Calculated properties

Q: What does DD-PBE0 give for H_i in low-density a-InGaZnO$_4$ (ρ = 5.24 g/cm³) (avg. over sites) (remark: a learned potential made the glass; leaves out levels buried in the valence band, so may be too shallow)?
A: The filled H KS level vs. CBM, -1 charge state is -3.28 eV.